Computed values

1. SrLaNiCuGe2N2 in Pmm2: PBEsol total magnetic moment per atom 0.00 μB per atom